Computed values

AlN(0001) with 0.75 ML NH2 and 0.25 ML NH3 together capping every top Al atom, surface Al atom (bonded to 3 N, and to F of the adsorbate; 1.9 Å below the adsorbate-free surface's top heavy atom) beside reacted XeF2 (split into Xe (with no bond to the surface), F (with no bond to the surface) and F (on Al)), at a coverage of 1.00/nm² by r2SCAN ΔSCF on r2SCAN+rVV10 geometries (remark: its lab check passed, but had no case like this; the slab has an unscreened polarization field; other products may be lower) → final-state component of the Al 2p3/2 CLS (referenced to the substrate line) 0.29 eV